First-principles data

- solid C4H16B2N2 (SMILES C[N+]1(C)[BH2-][N+](C)(C)[BH2-]1), molecular crystal, space group P-1, 1 formula unit per primitive cell: rev-vdW-DF2 density 0.995 g/cm³, lowest optical phonon wavenumber at Γ 58 cm-1
- gaseous RhCp(C2H4)(CO)⁻, doublet, anion of: carbonyl(cyclopentadienyl)(ethylene)rhodium: ωB97X-D3(BJ) shortest Rh-C distance (center to ligand) 1.869 Å, longest Rh-C distance (center to ligand) 2.545 Å, C-Rh-C2H4 angle 92 degrees, C-Rh-Cp angle 136 degrees, C2H4-Rh-Cp angle 132 degrees
- dissociation of adsorbed N2H4 into 2 adsorbed NH2 on Rh(111) at a Cl precoverage of 6.0 nm⁻², 1.01 nm² cell: harmonic transition-state theory on rev-vdW-DF2 (remark: this method missed its lab check on clean surfaces' barriers; the barrier may be too low, as DFT didn't follow the whole path; any barrier to entering the layer is left out) log10 of the reaction probability per collision from the gas (300 °C, if the layer doesn't block it) 0.0
- SiHCl3/MoSi2(10-11) (hexagonal phase, Si termination): r2SCAN+rVV10//rev-vdW-DF2 (remark: the same calculation in rev-vdW-DF2 missed its lab check) adsorption energy (negative if bound) -0.42 eV, formation energy (against HCl(g), SiH4(g) and H2(g)) -2.96 eV
- CHCCC_ads on molybdenum (321): rev-vdW-DF2 shortest bond from adsorbate C to surface Mo 2.15 Å, longest C-C bond length within the adsorbate 1.48 Å, C-H bond length within the adsorbate 1.10 Å
- wurtzite GaN with Lu on 33.3% of the cation sites, (0001) film at -3% biaxial strain, one quasi-random Ga32Lu16N48 cell: PBEsol (remark: the same calculation in r2SCAN+rVV10 missed its lab check) optical permittivity perpendicular to c 6.28, optical permittivity along c 6.46
- GaN in the flat-layer P6_3/mmc-type hexagonal structure (planarity imposed), 16.7% of cation sites occupied by Lu, clamped to the wurtzite phase's (0001) plane at +1% biaxial strain, one quasi-random Ga40Lu8N48 cell: HSE06 on r2SCAN+rVV10 geometries (remark: this method missed its lab check) calculated band gap (counting any defect levels) 2.8 eV
- HfPtAl (P-62m), r2SCAN structure: PBEsol + Boltzmann transport with a constant mean free path (remark: the same calculation in r2SCAN missed its lab check; so anisotropic that a polycrystal's value can lie far from the mean) apparent carrier density from the size of the mean Hall coefficient at 295 K 1.28 ×10²² cm⁻³, Hall mobility at 295 K per nm of mean free path 3.14 cm²/(V s)
- gaseous RhHClI(PF3): ωB97X-D3(BJ) dipole moment 1.84 D
- diamond-cubic Ge (Fd-3m), Ti on Ge's site: DD-RSH-CAM distance from the Ti atom to its nearest neighbour, Ge (charge 0) 2.46 Å, displacement of the Ti atom from the lattice site (charge 0) 0.90 Å, distance from the Ti atom to its nearest neighbour, Ge (charge -1) 2.57 Å, displacement of the Ti atom from the lattice site (charge -1) 2.19 Å, distance from the Ti atom to its nearest neighbour, Ge (charge -2) 2.58 Å, displacement of the Ti atom from the lattice site (charge -2) 2.14 Å
- Si-terminated C49-TiSi2(021) slab (cell edges a < c < b) with adsorbed SiH2Cl2: rev-vdW-DF2 (remark: this method missed its lab check on binding energies; some starts fell apart, so it may be short-lived) harmonic free energy of adsorption at 10 Pa (200 °C) 0.83 eV, harmonic free energy of adsorption at 10 Pa (300 °C) 1.05 eV, harmonic free energy of adsorption at 10 Pa (400 °C) 1.28 eV
- Cl-adsorbed InP(110) (θ = 8.2 Cl/nm², initially adsorbate-free surface), removal of one surface atom as PCl3(g), 1.47 nm² cell: RPBE//r2SCAN+rVV10 (remark: not checked against measurements; a rebuilt layer, which a real surface needn't reach; an upper bound) removal energy (at the easiest site found, with any ligands taken from the surface) 0.55 eV